Mn5Ge3 (manganese germanide) (P6_3/mcm, hexagonal), (10-10) surface plane, outermost layer Ge, subsurface Mn; r2SCAN meta-GGA; displacement of surface germanium atoms away from the middle of the slab: 0.20 angstrom
ScTi9N9 (scandium titanium nitride) (P-1, triclinic), (001) surface plane, outermost layer N, subsurface 2 Ti; r2SCAN meta-GGA; WF: 3.77 eV
pyrite-type SiN2, P-for-N substitution, in equilibrium with the phases into which the crystal would decompose; r²SCAN with HSE06 band edges (remark: further charges may be stable); formation energy for E_F in the middle of the band gap: 5.90 eV
TlAgICl (P3m1, trigonal); r²SCAN+rVV10; lattice strain on going from bulk to free-standing monolayer: 3.1 %; d_interlayer (bulk): 7.33 angstrom; distance of closest approach between atoms of different layers: 3.65 angstrom
Ba2ZnGe2O7 (P-421m), (100) surface, ending in O over Ba; r2SCAN meta-GGA; displacement of surface oxygen atoms away from the middle of the slab: -0.14 angstrom
alpha-quartz GeO2 (P3_121, trigonal), H interstitial; PBE0 (remark: the host may rearrange around H_i(-1)); metastable transition level ε(-/0) measured from the VBM: 4.82 eV
CuMg2AlSe4 (copper magnesium aluminum selenide) (I-42m, tetragonal), Mg vacancy; HSE06 hybrid DFT (remark: further charges may be stable); transition level ε(-/0) measured from the VBM: 0.59 eV; transition level ε(-/0) measured down from the CBM: 2.12 eV; transition level ε(2-/-) measured from the VBM: 1.12 eV; transition level ε(2-/-) measured down from the CBM: 1.59 eV
kesterite Ag2ZnGeS4 (I-4), N on S's site; DD-RSH-CAM; transition level ε(-/0) measured from the VBM: 0.99 eV; transition level ε(-/0) measured down from the CBM: 1.68 eV